Calculated properties

Rb3VO4 (P21/m) by r2SCAN → net magnetization 0.00 μB/atom
ScNbN₂ (P6₃/mmc) by PBE → net magnetization 0.00 μB/atom
SrCu₂Se₂ (Pnma) by r2SCAN → net magnetization 0.00 μB/atom
La3Fe4Si4 (I4/mmm) by r2SCAN → net magnetization 0.00 μB/atom
MoO₂Cl₂ (P2₁) by r²SCAN+D4 → net magnetization 0.00 μB/atom
Y4Co2Ni2Sn (Immm) by r2SCAN → net magnetization 0.00 μB/atom
DyCo₂B₂ (I4/mmm) by r2SCAN (remark: 4f moments left out) → net magnetization 0.00 μB/atom
Sr₂BiGaO₆ (R3̄) by r2SCAN → net magnetization 0.00 μB/atom
TmAlO₃ (P6₃/mmc) by PBEsol (remark: 4f moments left out) → net magnetization 0.00 μB/atom
La₂CO₂ (C2/m) by r²SCAN+rVV10 → net magnetization 0.00 μB/atom
Pd3AuH2 (Cmmm) by r²SCAN+rVV10 → net magnetization 0.00 μB/atom
Ta₃WB₄ (Amm2) by r2SCAN → net magnetization 0.00 μB/atom
MgGaAlO₄ (P4₁22) by r2SCAN → net magnetization 0.00 μB/atom
KScCu2Sn2 (R-3m) by r2SCAN → net magnetization 0.00 μB/atom
SrAl2Ge2 (P-3m1) by r²SCAN+rVV10 → net magnetization 0.00 μB/atom
TiReP (P6̄2m) by r2SCAN → net magnetization 0.00 μB/atom
YSF (R3̄m) by r2SCAN → net magnetization 0.00 μB/atom
ScTa3N6 (C2/m) by r2SCAN → net magnetization 0.00 μB/atom
NdNiGe3 (I4mm) by r2SCAN (remark: 4f moments left out) → net magnetization 0.00 μB/atom
SrPt₂ (Fd3̄m) by r2SCAN → net magnetization 0.00 μB/atom
Ir3Se8 (R-3) by r2SCAN → net magnetization 0.00 μB/atom
ThGa₃N (P4/nmm) by r2SCAN → net magnetization 0.00 μB/atom
CaY₂Cu₃Si₃ (P3m1) by r2SCAN → net magnetization 0.00 μB/atom
LiAlO2 (Fd-3m) by r2SCAN → net magnetization 0.00 μB/atom
Sn₂SiO₄ (Ima2) by r²SCAN+rVV10 → net magnetization 0.00 μB/atom
MgCu4Sn-type NdMgNi₄ by r2SCAN (remark: 4f moments left out) → net magnetization 0.11 μB/atom
NdMgSnSb (P4/nmm) by r²SCAN+rVV10 (remark: 4f moments left out) → net magnetization 0.00 μB/atom
rock-salt LaTe (Fm-3m) by PBE → net magnetization 0.00 μB/atom
Hg₃Te₂Br₂ (I2₁3) by r²SCAN+rVV10 → net magnetization 0.00 μB/atom
K₃SbO₄ (P2/c) by r2SCAN → net magnetization 0.00 μB/atom
B2 FeRh (Pm-3m) by r²SCAN+rVV10 → net magnetization 2.21 μB/atom [experimental value: saturation moment per atom = 1.85 μB (CsCl-type, polycrystal, 52.0 at.% Rh; high-temperature ferromagnetic phase, extrapolated to 0 K, magnetization)]
HoRhZn (Pnma) by r2SCAN (remark: 4f moments left out) → net magnetization 0.00 μB/atom